Computed values

bare Mo(110), reaction Si(NCO)4 → Si(NCO)3* + NCO* at a full inhibitor layer of aniline (bound by aniline → C6H6N* + ½ H2; 2.6 per nm²), less one molecule per cell,, 1.54 nm² cell, gas at 10 Pa by transition-state theory on rev-vdW-DF2//r2SCAN+rVV10 (remark: not checked against measurements; with estimated vibrations) → decadic logarithm of the reverse reaction rate constant, k in s⁻¹, at 250 °C 12.3, log10 of the forward rate per site in s⁻¹ at 250 °C, ignoring the reverse reaction 4.2
Cu(111) (clean surface), reaction RuO4 → RuO4* (between the inhibitors) at a full inhibitor layer of thiophene (bound by thiophene → C4H3S* + ½ H2; 4.7 per nm²), at a gas pressure of 10 Pa, in a 1.48 nm² simulation cell by transition-state theory on r2SCAN+rVV10 (remark: not checked against measurements; from a constrained structure, not a true saddle; the inhibitors move aside, over an unknown barrier; the top may be a constrained point on the way into the layer; with estimated vibrations) → decadic logarithm of the reverse reaction rate constant, k in s⁻¹, at 250 °C -5.0, log10 γ (γ = reaction probability per collision) at 250 °C 0.0
TiN(111), with a full layer of O in the places of the next N, and H on one O in three, carrying the product of O-H* + MoCp2H2 → O-MoH(C5H5)2* + H2, reaction MoH(C5H5)2* + H2 → MoH2(C5H5)2* + H* (with that H on an atom that held the fragment), 0.93 nm² cell, gas at 10 Pa by transition-state theory on rev-vdW-DF2//r2SCAN+rVV10 (remark: not checked against measurements; a product has no bond to the surface, and might desorb; a structure isn't fully relaxed; other bonds change too; the precursor's own reaction is doubtful; the reference surface relaxed to a lower form) → decadic logarithm of the reverse reaction rate constant, k in s⁻¹, at 250 °C -10.3
a-HfO₂ slab with 6.7 surface OH per nm², reaction Hf(NMe2)4 → HfC8H24N4(H)* (in which the surface's O-H bond parts, with what it took from the surface in brackets; Hf(NMe2)4 = tetrakis(dimethylamido)hafnium) at a full inhibitor layer of p-toluidine (bound by toluidine + OH* → C7H8N* + H2O; 4.2 per nm²), at a gas pressure of 10 Pa, in a 1.19 nm² simulation cell by transition-state theory on optB88-vdW//r2SCAN+rVV10 (remark: not checked against measurements; a higher saddle may lie on the way; a product has no bond to the surface, and might desorb; one patch of a glass that a learned potential made; other bonds change too; with estimated vibrations) → decadic logarithm of the reverse reaction rate constant, k in s⁻¹, at 250 °C -2.3
clean NiSi(010) (Pnma setting, b the shortest axis), reaction Ru(dmbd)(CO)3 → C9H9O3Ru* + H* (by C-H scission; Ru(dmbd)(CO)3 = tricarbonyl(2,3-dimethylbutadiene)ruthenium), at a gas pressure of 10 Pa, in a 1.13 nm² simulation cell by transition-state theory on optB88-vdW//r2SCAN+rVV10 (remark: r2SCAN+rVV10 missed its lab check on sticking probabilities; a lower path may exist; a lower, reacted state exists; the slab has a lower form) → decadic logarithm of the reverse reaction rate constant, k in s⁻¹, at 250 °C 3.0, log10 γ (γ = reaction probability per collision) at 250 °C -1.5
bare a-Al₂O₃, reaction Ru(PhEt)(Et-chd) → Ru(PhEt)* + Et-chd (Ru(PhEt)(Et-chd) = (1-ethyl-1,4-cyclohexadiene)(ethylbenzene)ruthenium), at a gas pressure of 10 Pa, in a 1.11 nm² simulation cell by transition-state theory on rev-vdW-DF2//r2SCAN+rVV10 (remark: this method missed its lab check on sticking probabilities; a higher saddle may lie on the way; a lower path may exist; crowded by its periodic images; one patch of a glass that a learned potential made; the saddle may be that of another motion) → decadic logarithm of the reverse reaction rate constant, k in s⁻¹, at 250 °C 5.7, log10 γ (γ = reaction probability per collision) at 250 °C -7.2
wurtzite CoO(0001) with 5.7 bridging OH per nm² (a model of native cobalt oxide), reaction MoO2Cl2 → MoO2Cl* + Cl* at a full inhibitor layer of aniline (bound by aniline + OH* → C6H6N* + H2O; 3.6 per nm²), less one molecule per cell,, at a gas pressure of 10 Pa, in a 1.40 nm² simulation cell by transition-state theory on optB88-vdW//r2SCAN+rVV10 (remark: not checked against measurements; from a constrained structure, not a true saddle; its electronic state is in doubt; other bonds change too; the constraint may raise the top; this method nearly closes the oxide's gap; with estimated vibrations) → decadic logarithm of the reverse reaction rate constant, k in s⁻¹, at 400 °C 4.9
a-Si₃N₄ surface bearing 4.3 NH₂ groups and 4.3 NH groups per nm², reaction N-H* + Mn(iPr-amd)2 → N-Mn(iPr-amd)* + HiPr-amd (Mn(iPr-amd)2 = bis(N,N'-diisopropylacetamidinato)manganese), at a gas pressure of 10 Pa, in a 2.33 nm² simulation cell by transition-state theory on HSE06-D3(BJ)//r2SCAN+rVV10 (remark: r2SCAN+rVV10 missed its lab check on sticking probabilities; a higher saddle may lie on the way; its edge-sharing tetrahedra may be unusually reactive; one patch of a glass that a learned potential made; the slab has a lower form) → decadic logarithm of the reverse reaction rate constant, k in s⁻¹, at 250 °C 11.7, log10 γ (γ = reaction probability per collision) at 250 °C -0.5
bare Ru(0001), reaction C2H5S* → C2H5* + S* at a full inhibitor layer of diethyl sulfide (bound by Et2S → C2H5S* + C2H5*; 2.5 per nm²), 1.57 nm² cell by transition-state theory on r2SCAN+rVV10 (remark: this method missed its lab check on layers' densities and losses; the products may lie far above their lowest places; with estimated vibrations) → decadic logarithm of the reverse reaction rate constant, k in s⁻¹, at 250 °C 3.2
Si(110):H with one Si–H bond per top-layer atom, reaction Si-H* + RuO4 → Si-(RuO4·H)*, at a gas pressure of 10 Pa, in a 1.25 nm² simulation cell by transition-state theory on r2SCAN+rVV10 (remark: this method missed its lab check on sticking probabilities; a lower path may exist; a lower, reacted state exists) → decadic logarithm of the reverse reaction rate constant, k in s⁻¹, at 250 °C -12.3, log10 γ (γ = reaction probability per collision) at 250 °C -2.0
amorphous-like RuO₂ layer on Ru(0001) with 3.8 surface OH per nm² (modelling Ru's native oxide), reaction O-H* + Hf(NEtMe)4 → O-Hf(NEtMe)3* + HNEtMe (Hf(NEtMe)4 = tetrakis(ethylmethylamido)hafnium), at a gas pressure of 10 Pa, in a 1.57 nm² simulation cell by transition-state theory on rev-vdW-DF2//r2SCAN+rVV10 (remark: this method missed its lab check on sticking probabilities; a lower path may exist; a lower, reacted state exists; a structure isn't fully relaxed; assumes that the by-product leaves before the product settles; its electronic state is in doubt; one patch of a glass that a learned potential made; with estimated vibrations) → decadic logarithm of the reverse reaction rate constant, k in s⁻¹, at 250 °C 7.8
bare W(110), reaction Mo(NMe2)4 → C8H23MoN4* + H* (by C-H scission; Mo(NMe2)4 = tetrakis(dimethylamido)molybdenum) at a full inhibitor layer of aniline (bound by aniline → C6H6N* + ½ H2; 2.7 per nm²), less one molecule per cell,, 1.48 nm² cell, gas at 10 Pa by transition-state theory on optB88-vdW//r2SCAN+rVV10 (remark: not checked against measurements; an unconfirmed saddle; with estimated vibrations) → decadic logarithm of the reverse reaction rate constant, k in s⁻¹, at 250 °C 0.6, log10 γ (γ = reaction probability per collision) at 250 °C -6.7